{"formula": "a-SiO2 with a surface OH coverage of 4.1 per nm²", "case": "H2 adsorbed on a full inhibitor layer of acetic acid (bound by AcOH + OH* → C2H3O2* + H2O; 3.4 per nm²), supercell area of 1.45 nm²", "xc": "HSE06-D3(BJ)//r2SCAN+rVV10", "remark": "r2SCAN+rVV10 missed its lab check on layers' densities and losses; one patch of a glass that a learned potential made; the slab has a lower form", "energy change on adsorption of the intact molecule (negative if bound) [eV]": -0.12}
{"formula": "amorphous InGaZnO4 of low density (5.53 g/cm³)", "case": "O atom (bonded to 2 In and 1 Zn; 3.37 Å from the defect) at an O vacancy holding one H (charge -1; as H on metal; the missing O was bonded to 1 In, 1 Ga and 2 Zn; nearest metals Zn at 1.9 Å, Ga at 1.9 Å, In at 2.3 Å, Zn at 2.4 Å and Ga at 3.5 Å)", "xc": "r2SCAN meta-GGA", "remark": "not checked against measurements; a learned potential made the glass; it may ionize in a larger cell; metals trap two of the electrons, and in HSE06 such forms are almost never as stable as charge +1; without the cell's charged background, about 0.2 eV higher per unit of positive charge; with the core hole its sign may differ", "initial-state O 1s core-level shift (CLS) from the mean O binding energy in the defect-free film [eV]": -0.29, "initial-state chemical shift of the O 1s XPS binding energy from the same atom's defect-free value [eV]": -0.12}